Task: estimate the CHGNet 0.3.0 (machine-learned potential) result for sodium indium bismuth iodide (Na2InBiI6) (#146).
Answer: atomic volume 43.7 Å³ per atom

Task: estimate the HSE06 result for intermetallic BaSrAgBi (#216) (biaxial ε_∥ = -2%, (111) plane).
Answer: atomic volume 34.5 Å³ per atom